HgN2Sn [No. 160], +1.2% uniaxial strain along [11-20]
functional: PET-MAD-S 1.6 (machine-learned potential)
volume per atom: 16.4 Å3/atom

ordered HfTe1.5Se0.5, 2D form
functional: HSEsol
remark: doubtful: the step to a band edge, which was taken from another method's bands, may not hold here
ionization energy: 4.96 eV

BaSc2Zr [No. 187]
functional: PBEsol
DOS near EF (about ±0.2 eV): 1.453 states/eV per atom

K2CuF4 [I4/mmm]
functional: PBEsol
remark: not the ground state; doubtful
DOS near EF (about ±0.4 eV): 0.316 states/eV per atom

As4GaSc3 [No. 156], on the lattice of In3GaAs4
functional: MACE-MPA-0 (machine-learned potential)
shear modulus (VRH average): 11.98 GPa
VRH Young's modulus: 33.50 GPa
single-crystal elastic constant C11: 71.85 GPa
single-crystal elastic constant C12: 44.10 GPa
single-crystal elastic constant C13: 48.38 GPa
single-crystal elastic constant C33: 68.56 GPa

tetragonal BLiO2, -0.5% uniaxial strain along [001]
functional: PBEsol
total energy per atom referenced to zero strain: 0.100 meV per atom
uniaxial normal stress (compression negative): -0.670 GPa

bunsenite (NiO), +1.2% biaxial strain in the (001) plane
functional: PBE+U
remark: not the ground state; doubtful
magnetic moment: 1.00 μB/atom

ordered ZnS0.6Se0.4 [No. 119]
functional: r2SCAN
volume per atom: 20.8 Å3/atom

IrPtGe2 [Pmn21], at 12 GPa
functional: r2SCAN
volume per atom: 15.0 Å3/atom

cubic perovskite HfO3Pb
functional: PBE+U
bulk modulus B0: 162 GPa
experiment: HfO3Pb (orthorhombic perovskite, Pbam): bulk modulus 142 GPa

rhombohedral KNbO3, -2% uniaxial strain along [0001]
functional: PBE
calculated Eg: 2.35 eV

ClO4Tl [No. 216]
functional: r2SCAN
remark: doubtful
hole conductivity effective mass (directional harmonic mean): 3.426 m_e

As2Cl12Cs4Ni [No. 166]
functional: SevenNet-0 (machine-learned potential)
single-crystal elastic constant C44: 2.24 GPa

SbSe5Ta [No. 10]
functional: PBEsol
density: 6.062 g/cm3
mean nearest-neighbour distance: 2.559 Å
lattice parameter along the a axis: 8.306 Å
b: 4.539 Å
length of lattice vector c: 10.14 Å
lattice parameter β (conventional cell): 90.06 °

ordered AlAs0.5Sb0.5 [No. 115]
functional: revPBE
single-crystal elastic constant C13: 38.82 GPa
single-crystal elastic constant C33: 85.77 GPa
single-crystal elastic constant C44: 41.67 GPa
Poisson's ratio νH in the Hill approximation: 0.246
empirically predicted hardness HV: 5.022 GPa
speed of sound (longitudinal, polycrystalline): 5.085 km/s

ordered Sn0.25Ge0.75Te [No. 8], -1% biaxial strain in the (001) plane
functional: MS2
conduction-band effective mass: 0.27 m_e